Simulation summary

When Na2CuO2 [No. 71] is calculated with r2SCAN, the magnetic moment per atom is 0.20 μ_B/atom.